CdBrI (space group P3m1, #156) by PET-OMAD-S (machine-learned potential) (remark: doubtful: it includes the strain energy of another functional's geometry) -> formation energy from the elements -0.83 eV per atom
NbGe$_{3}$ (space group Pm-3n, #223), neutral germanium on the niobium site, supercell size: 32 atoms, chemical potential limit: Nb-rich by SevenNet-l3i5 (machine-learned potential) -> ΔE$_{f}$ 1.46 eV
Cu$_{2}$ZnSnSe$_{2}$S$_{2}$ (space group P1, #1) by DFT-PBEsol -> average distance from Se to its 4 nearest neighbors 2.460 angstrom
MgTaNbO$_{6}$ (space group P-42$_{1}$m, #113), neutral magnesium on the tantalum site, 36-atom supercell by DFT (LDA) (remark: doubtful: the moment doesn't fit the electron count, so bands are partly filled on this k-mesh) -> M$_{tot}$ per cell 1.771 μ_B, maximum site-projected spin moment 0.217 μ_B
Sb4S3Te3 (space group Cm), sheet, 1 layer by PET-MAD-S 1.6+D3(BJ) (machine-learned potential) -> formation energy from the elements -0.18 eV per atom
RbCuBr$_{3}$ (space group Pbcn, #60) by DFT (LDA) (remark: not the ground state) -> average DOS within approximately ±0.4 eV of the Fermi level 0.565 states/eV per atom, maximum site-projected spin moment 0.000 μ_B
Ba$_{2}$CaPbO (space group P4/mmm, #123) by revPBE+D3(BJ) -> cell volume per atom 30.2 Å3/atom
NaAlGe (space group P4/nmm), (100) surface, 12.4 Å film by DFT-r2SCAN -> electron affinity 3.19 eV
tetragonal BiOI (space group P4/nmm), sheet, 1 layer by DFT (LDA) -> E$_{vac}$ − E$_{VBM}$ 6.50 eV
Mg5ZnO6 (space group Cmmm), neutral O vacancy (site 2 of 4), 24-atom cell by PBE0 -> computed largest spacing between adjacent energy levels near the Fermi level 3.464 eV, computed HOMO-LUMO gap 3.464 eV
NbSeTe (space group P6$_{3}$mc, #186), atomically thin sheet, 5L by PBE+D3(BJ) -> energy of cleavage 0.64 J m⁻²
Ag$_{2}$HgSiTe$_{4}$ (space group I-42m, #121) by DFT (LDA) -> lattice constant a 6.227 angstrom, length of lattice vector c 12.29 angstrom, mass density 6.655 g/cm3, mean NN distance 2.614 angstrom, minimum interatomic distance 2.539 angstrom
Sr$_{2}$HfZrS$_{4}$O$_{2}$ (space group C2/m, #12) by MACE-MPA-0 (machine-learned potential) -> highest phonon frequency at q = 0 for the cell used in the calculation 595.2 cm-1
Ga4TeSe3 (space group P3m1), neutral Ga vacancy (site 1 of 4), 32-atom cell, from the pure elements by rVV10 -> ΔE$_{f}$ 2.46 eV
SnGeSeTe (space group Pmc2$_{1}$, #26), atomically thin sheet, 2L by HSE06@PBE -> computed minimum direct band gap 1.342 eV
In$_{2}$Ga$_{3}$AlN$_{6}$ (space group P3m1, #156), germanium on the nitrogen site (site 5 of 6), 4.17% Ge substitution by HSEsol (remark: doubtful) -> M$_{tot}$ per cell 0.318 μ_B, maximum site-projected spin moment 0.027 μ_B
CoNiCu (11-20) (space group P3m1, #156), slab thickness = 3.8 Å by DFT-PBE -> mean NN distance 2.371 angstrom, distance between the top and bottom atomic planes of the slab 2.503 angstrom, minimum interatomic distance 2.196 angstrom
GeSi$_{2}$N$_{4}$ (space group I-42d, #122), neutral nitrogen vacancy, 28-atom supercell by DFT-r2SCAN -> M$_{tot}$ per cell 1 μ_B, maximum site-projected spin moment 0.224 μ_B
K$_{2}$HgAs (10-10) (space group P6$_{3}$/mmc, #194), slab thickness = 9.0 Å by PET-MAD-S 1.6 (machine-learned potential) -> surface energy σ 0.15 J m⁻²
GeSi4C (space group P3m1) by PET-OMAD-S (machine-learned potential) -> formation energy from the elements 0.31 eV per atom
ZnIn$_{2}$ (101) (space group I4/mcm, #140), slab thickness = 6.5 Å by DFT-PBE -> work function 4.05 eV
InGaSe2 (space group R3m), sheet, 2 layers by PBE+D3 -> computed bandgap energy 1.01 eV
half-Heusler titanium cobalt antimonide by DFT-PBEsol -> computed bandgap energy 1.11 eV
Ge$_{2}$SiN$_{4}$ (space group P2$_{1}$/m, #11) by PBE0 -> computed bandgap energy 4.97 eV